Computed values

the seventh transition state in the aqueous cleavage of the Si-N bond of Si(NH2)2F-N(SiH3)2 (a cluster model of silicon nitride) by water (helped by H3PO4) (3 further explicit waters, etchant at 1 mol/L, associative path; at this point: Si-N breaks) was studied in B3LYP-D4/C-PCM, where its internuclear distance of the scissile Si–N bond to the leaving group equals 2.701 angstrom and its magnitude of the imaginary vibrational frequency equals 75 cm-1. Within B3LYP-D4/C-PCM, the sixth transition state in the aqueous cleavage of the Si-N bond of Si(NH2)F2-N(SiH3)2 (a cluster model of silicon nitride) by HF2⁻ (3 further explicit waters, etchant at 1 mol/L, associative path; at this point: Si-N breaks) is found to have an internuclear distance of the scissile Si–N bond to the leaving group of 2.544 angstrom and a magnitude of the imaginary vibrational frequency of 98 cm-1. Within B3LYP-D4/C-PCM, the second transition structure along the aqueous pathway for H3PO4-facilitated Si–N scission by water in silicon nitride modeled as a Si(NH2)F2-NH2 cluster (3 further explicit waters, etchant at 1 mol/L, associative path; at this point: H transfer) is found to have an internuclear distance of the scissile Si–N bond to the leaving group of 1.970 angstrom and a magnitude of the imaginary vibrational frequency of 850 cm-1. Within B3LYP-D4/C-PCM, the third intermediate in the aqueous cleavage of the Si-N bond of Si(NH2)F2-N(SiH3)2 (a cluster model of silicon nitride) by OH⁻ (3 further explicit waters, etchant at 1 mol/L, associative path; at this point: adduct) is found to have an internuclear distance of the scissile Si–N bond to the leaving group of 1.857 angstrom. Within ωB97X-D3(BJ), the reactant complex of the gas-phase ligand exchange Si(CH3)3(N(CH3)2) + BH3 → SiH(CH3)3 + BH2N(CH3)2 (spin singlet) is found to have a Si–N separation for the bond that undergoes scission in the reaction of 1.83 angstrom, a Mayer bond order (MBO) of the Si–N bond cleaved during the reaction of 0.83, a B–H separation for the bond that undergoes scission in the reaction of 1.22 angstrom, a Mayer bond order (MBO) of the B–H bond cleaved during the reaction of 0.94, a d(Si–H) for the bond formed by the reaction of 2.87 angstrom and a silicon-hydrogen bond order from Mayer analysis for the bond that the reaction forms of 0.00. the second transition state in the aqueous cleavage of the Si-N bond of Si(NH2)3-NHSiH3 (a cluster model of silicon nitride) by H3PO4 with H3O⁺ (3 further explicit waters, etchant at 1 mol/L, its parts already together, associative path; at this point: H transfer) was studied in B3LYP-D4/C-PCM, where its internuclear distance of the scissile Si–N bond to the leaving group equals 1.712 angstrom and its magnitude of the imaginary vibrational frequency equals 824 cm-1. the first transition state in the aqueous cleavage of the Si-N bond of Si(OH)2-NH in the ring Si(OH)2NH(SiH2NH)3 (a cluster model of silicon nitride) by HF with H3O⁺ (3 further explicit waters, etchant at 1 mol/L, its parts already together, associative path; at this point: Si-F forms and H transfer) was studied in B3LYP-D4/C-PCM, where its internuclear distance of the scissile Si–N bond to the leaving group equals 1.873 angstrom, its magnitude of the imaginary vibrational frequency equals 164 cm-1, its bond-forming Si–F distance equals 2.392 angstrom and its ∠(forming bond, bond to LG) equals 172 deg. the first-formed intermediate of the aqueous etch step in which H2O, with the help of H3PO4, breaks the Si-N bond of Si(NH2)F2-N(SiH3)2 (a cluster representing silicon nitride) (3 further explicit waters, etchant at 1 mol/L, associative path; at this point: adduct) was studied in B3LYP-D4/C-PCM, where its internuclear distance of the scissile Si–N bond to the leaving group equals 1.738 angstrom, its Si-O bond length (entering group) equals 1.708 angstrom and its bond angle between the newly attached and departing groups equals 118 deg. Within B3LYP-D4/C-PCM, the fourth transition state in the aqueous cleavage of the Si-N bond of Si(NH2)2(OH)-NHSiH3 (a cluster model of silicon nitride) by HF2⁻ (3 further explicit waters, etchant at 1 mol/L, associative path; at this point: Si-N breaks) is found to have an internuclear distance of the scissile Si–N bond to the leaving group of 2.407 angstrom and a magnitude of the imaginary vibrational frequency of 142 cm-1. Si(NH2)2F-NHSiH3 (silicon nitride cluster model) + HF in water at the first intermediate of Si-N cleavage (3 further explicit waters, etchant at 1 mol/L, associative path; at this point: adduct) was studied in B3LYP-D4/C-PCM, where its internuclear distance of the scissile Si–N bond to the leaving group equals 1.725 angstrom. the second intermediate in the aqueous cleavage of the Si-N bond of Si(NHSiH3)(OH)2-NHSiH3 (a cluster model of silicon nitride) by acid hydrolysis with H3O⁺ (3 further explicit waters, etchant at 1 mol/L, associative path; at this point: adduct) was studied in B3LYP-D4/C-PCM, where its internuclear distance of the scissile Si–N bond to the leaving group equals 1.766 angstrom. the second intermediate in the aqueous cleavage of the Si-N bond of Si(OH)2F-NHSiH3 (a cluster model of silicon nitride) by acid hydrolysis with H3O⁺ (3 further explicit waters, etchant at 1 mol/L, associative path; at this point: adduct) was studied in B3LYP-D4/C-PCM, where its internuclear distance of the scissile Si–N bond to the leaving group equals 1.971 angstrom. the third transition state in the aqueous cleavage of the Si-N bond of Si(NHSiH3)2(OH)-NHSiH3 (a cluster model of silicon nitride) by F⁻ (3 further explicit waters, etchant at 1 mol/L, associative path; at this point: Si-N breaks and H transfer) was studied in B3LYP-D4/C-PCM, where its internuclear distance of the scissile Si–N bond to the leaving group equals 2.155 angstrom and its magnitude of the imaginary vibrational frequency equals 637 cm-1. Within B3LYP-D4/C-PCM, the sixth transition state in the aqueous cleavage of the Si-N bond of Si(NH2)(OH)2-NH2 (a cluster model of silicon nitride) by OH⁻ (3 further explicit waters, etchant at 1 mol/L, associative path; at this point: Si-N breaks) is found to have an internuclear distance of the scissile Si–N bond to the leaving group of 2.343 angstrom and a magnitude of the imaginary vibrational frequency of 169 cm-1. the fifth intermediate in the aqueous cleavage of the Si-N bond of Si(NH2)3-NHSiH3 (a cluster model of silicon nitride) by H3PO4 with H3O⁺ (3 further explicit waters, etchant at 1 mol/L, its parts already together, associative path; at this point: adduct) was studied in B3LYP-D4/C-PCM, where its internuclear distance of the scissile Si–N bond to the leaving group equals 1.966 angstrom. Within B3LYP-D4/C-PCM, the first intermediate in the aqueous cleavage of the Si-N bond of Si(NH2)(OH)2-NHSiH3 (a cluster model of silicon nitride) by acid hydrolysis with H3O⁺ (3 further explicit waters, etchant at 1 mol/L, associative path; at this point: adduct) is found to have an internuclear distance of the scissile Si–N bond to the leaving group of 1.738 angstrom. Within B3LYP-D4/C-PCM, the second transition structure along the aqueous pathway for H3PO4-facilitated Si–N scission by water in silicon nitride modeled as a Si(NH2)F2-N(SiH3)2 cluster (3 further explicit waters, etchant at 1 mol/L, associative path; at this point: H transfer) is found to have an internuclear distance of the scissile Si–N bond to the leaving group of 1.737 angstrom and a magnitude of the imaginary vibrational frequency of 170 cm-1. Within ωB97X-D3(BJ), the gas-phase reaction Si(CH3)3(N(CH3)2) + Si(NH2)4 → Si(CH3)3(NH2) + Si(NH2)3(N(CH3)2) (second reactant: a molecular model of an amino group; surface modeled: silicon nitride) is found to have a d(Si-N) for the reacting bond of reactant 1 of 1.74 angstrom, a MBO of the reacting Si–N bond in reactant 1 of 1.07, an atomic charge of Si in the first reactant from Hirshfeld population analysis of 0.41 e, a bond distance d(Si–N) (reactant 2, reacting bond) of 1.72 angstrom, a Mayer bond order (MBO) of the reactive Si–N bond in the second reactant of 1.18 and a q_Hirshfeld(Si) in reactant 2 of 0.46 e. Within B3LYP-D4/C-PCM, the second Si–N cleavage intermediate of Si(NH2)2F-NHSiH3 (SiN_x cluster model) in aqueous medium with NH3 as the attacking reagent (3 further explicit waters, etchant at 1 mol/L, associative path; at this point: adduct) is found to have an internuclear distance of the scissile Si–N bond to the leaving group of 1.741 angstrom, a Si-O bond length (entering group) of 1.663 angstrom and a bond angle between the newly attached and departing groups of 120 deg. the second intermediate in the aqueous cleavage of the Si-N bond of Si(NH2)3-NHSi(NH2)3 (a cluster model of silicon nitride) by acid hydrolysis with H3O⁺ (3 further explicit waters, etchant at 1 mol/L, associative path; at this point: adduct) was studied in B3LYP-D4/C-PCM, where its internuclear distance of the scissile Si–N bond to the leaving group equals 1.765 angstrom, its Si-O bond length (entering group) equals 1.732 angstrom and its bond angle between the newly attached and departing groups equals 96 deg. the second transition state in the aqueous cleavage of the Si-N bond of Si(OH)2-NH in the ring Si(OH)2NH(SiH2NH)3 (a cluster model of silicon nitride) by HF with H3O⁺ (3 further explicit waters, etchant at 1 mol/L, its parts already together, associative path; at this point: Si-N breaks) was studied in B3LYP-D4/C-PCM, where its internuclear distance of the scissile Si–N bond to the leaving group equals 2.404 angstrom and its magnitude of the imaginary vibrational frequency equals 188 cm-1. the first transition state in the aqueous cleavage of the Si-N bond of Si(NHSiH3)3-NH2 (a cluster model of silicon nitride) by water (helped by NH4⁺) (3 further explicit waters, etchant at 1 mol/L, associative path; at this point: Si-O forms and H transfer) was studied in B3LYP-D4/C-PCM (remark: the vibrations don't confirm a saddle), where its internuclear distance of the scissile Si–N bond to the leaving group equals 1.872 angstrom, its bond-forming Si–O distance equals 2.515 angstrom and its ∠(forming bond, bond to LG) equals 174 deg. the second intermediate in the aqueous cleavage of the Si-N bond of Si(NHSiH3)(NH2)2-NH2 (a cluster model of silicon nitride) by HF with H3O⁺ (3 further explicit waters, etchant at 1 mol/L, its parts already together, associative path; at this point: adduct) was studied in B3LYP-D4/C-PCM, where its internuclear distance of the scissile Si–N bond to the leaving group equals 1.708 angstrom, its Si-O bond length (entering group) equals 1.672 angstrom and its bond angle between the newly attached and departing groups equals 124 deg. the first transition state in the aqueous cleavage of the Si-N bond of Si(NH2)F2-N(SiH3)2 (a cluster model of silicon nitride) by water (3 further explicit waters, in pure water, associative path; at this point: Si-O forms) was studied in B3LYP-D4/C-PCM, where its internuclear distance of the scissile Si–N bond to the leaving group equals 1.705 angstrom, its magnitude of the imaginary vibrational frequency equals 65 cm-1, its bond-forming Si–O distance equals 2.579 angstrom and its ∠(forming bond, bond to LG) equals 80 deg.